Simulation summary

crystal  space group  case  functional  remark  result
orthorhombic Sr-Pd-Ga compound Sr2Pd2Ga  Fdd2, no. 43  -  DFT (r2SCAN)  -  density of states within about 0.4 eV of the Fermi level 0.472 states/eV per atom
cubic Ti-Nb-Co compound TiNbCo4  F-43m, no. 216  1 + 1 superlattice  MS2  -  density of states within about 0.4 eV of the Fermi level 1.109 states/eV per atom; spin polarisation near the Fermi level 11.50 %; largest spin moment on one atom 1.010 μB
tetragonal Fe2Co4ZnSi (iron cobalt zinc silicide)  P4/mmm, no. 123  1 + 1 superlattice  r2SCAN-L  -  density of states within about 0.4 eV of the Fermi level 0.341 states/eV per atom; spin polarisation near the Fermi level 20.97 %; largest spin moment on one atom 2.782 μB
trigonal TiCo2AsP  P-3m1, no. 164  2 + 2 superlattice  mBEEF  doubtful: the average over energy may be far from the value at the Fermi level itself, and can even change the other way  density of states within about 0.4 eV of the Fermi level 0.725 states/eV per atom
rhombohedral Sc4AuCuAgCd  R3m, no. 160  1 + 1 superlattice  r2SCAN+D3(BJ)  -  density of states within about 0.4 eV of the Fermi level 0.742 states/eV per atom
Ti2TaNb  Pmm2  1 + 1 superlattice  HISS  -  density of states within about 0.4 eV of the Fermi level 0.945 states/eV per atom
tetragonal Co-Cu-Ag compound Co4CuAg  P4/mmm, no. 123  1 + 1 superlattice  DFT-PBEsol  -  density of states within about 0.4 eV of the Fermi level 0.927 states/eV per atom; spin polarisation near the Fermi level -58.05 %; largest spin moment on one atom 1.586 μB; magnetocrystalline anisotropy (positive for an easy axis) -0.058 meV/atom; magnetocrystalline anisotropy per volume (positive for an easy axis) -0.803 MJ/m³; orbital moment of the most magnetic element 0.061 μB
cubic MnVFeSi (manganese vanadium iron silicide)  F-43m, no. 216  1 + 1 superlattice  DFT (r2SCAN)  not the ground state; doubtful  density of states within about 0.4 eV of the Fermi level 0.656 states/eV per atom; spin polarisation near the Fermi level -32.06 %; largest spin moment on one atom 3.141 μB
orthorhombic Zr2WSiGe  Pmc2_1, no. 26  2 + 2 superlattice  WC  -  density of states within about 0.4 eV of the Fermi level 0.368 states/eV per atom
orthorhombic NiC (nickel carbide)  Cmcm, no. 63  -  DFT (r2SCAN)  -  density of states within about 0.4 eV of the Fermi level 0.525 states/eV per atom
tetragonal Ti-Ta-Mo-Cu compound Ti2TaMoCu2  P4mm, no. 99  1 + 1 superlattice  DFT (r2SCAN)  -  density of states within about 0.4 eV of the Fermi level 0.716 states/eV per atom
TaFe4Zn  F-43m  -  hybrid DFT (HSE06)  -  density of states within about 0.4 eV of the Fermi level 0.547 states/eV per atom; spin polarisation near the Fermi level -38.05 %; largest spin moment on one atom 2.635 μB
hexagonal La-Co-Ni compound La2CoNi  P-6m2, no. 187  2 + 2 superlattice  MVS  -  density of states within about 0.4 eV of the Fermi level 0.832 states/eV per atom
RhAuCd2In2  P4mm  3 + 3 superlattice  DFT-PBEsol  -  density of states within about 0.4 eV of the Fermi level 0.439 states/eV per atom
tetragonal BaSrMg4Cu2In2  P4mm, no. 99  1 + 1 superlattice  vdW-DF-cx  -  density of states within about 0.4 eV of the Fermi level 0.643 states/eV per atom
tetragonal TaNbRu2Co2Al2  P-4m2, no. 115  2 + 2 superlattice  DFT (r2SCAN)  -  density of states within about 0.4 eV of the Fermi level 0.359 states/eV per atom; spin polarisation near the Fermi level 94.50 %; largest spin moment on one atom 1.241 μB
MoTeSeF  P2/m  1 + 1 superlattice  BLYP  doubtful: the cells may differ in a second way, such as a distortion that only some of them made, so their differences needn't come from the stated change  density of states within about 0.4 eV of the Fermi level 0.443 states/eV per atom
tetragonal SrNiPdGaSi  P4/nmm, no. 129  1 + 1 superlattice  DFT-PBEsol  -  density of states within about 0.4 eV of the Fermi level 0.572 states/eV per atom
cubic Cr-Cu-Pt compound Cr6CuPt  Pm-3, no. 200  1 + 1 superlattice  DFT-PBEsol  -  density of states within about 0.4 eV of the Fermi level 1.225 states/eV per atom
orthorhombic Hf-Al compound Hf2Al3  Fdd2, no. 43  -  LAK  -  density of states within about 0.4 eV of the Fermi level 0.451 states/eV per atom
tetragonal Ti-Mn-Rh compound Ti4Mn3Rh  P4/mmm, no. 123  -  WC  -  density of states within about 0.4 eV of the Fermi level 0.893 states/eV per atom
orthorhombic Sc6SiGeS4  Pmmn, no. 59  2 + 2 superlattice  DFT-PBEsol  -  density of states within about 0.4 eV of the Fermi level 0.328 states/eV per atom
NbGeO4  Cmmm  1 + 1 superlattice  SCAN  -  density of states within about 0.4 eV of the Fermi level 0.188 states/eV per atom
orthorhombic Hf2TaNbSi2 (hafnium tantalum niobium silicide)  Pma2, no. 28  1 + 1 superlattice  DFT-PBEsol  -  density of states within about 0.4 eV of the Fermi level 0.531 states/eV per atom